Simulation summary

methyl-functionalized amorphous SiO2 (model of SiOCH) with 2.8 Si-CH3/nm² and 1.4 OH/nm², reaction O-H* + Hf(NMe2)4 → O-Hf(NMe2)3* + HNMe2 (Hf(NMe2)4 = tetrakis(dimethylamido)hafnium) at a full inhibitor layer of acetic acid (bound by AcOH + OH* → C2H3O2* + H2O; 0.7 per nm²), supercell area 1.45 nm², p_gas = 10 Pa by transition-state theory on ωB97M-V//r2SCAN+rVV10 (remark: not checked against measurements; from a constrained structure, not a true saddle; one patch of a glass that a learned potential made; the slab may have a lower form; the top may be a constrained point on the way into the layer; with estimated vibrations) -> Arrhenius activation energy of the reaction from the adsorbed state (250 °C) 0.62 eV, log10 of the rate constant of the reaction from the adsorbed state in s⁻¹ (250 °C) 3.9, log10 of the reverse rate constant in s⁻¹ (250 °C) -2.1, log10 of the reaction probability per collision (250 °C) -7.7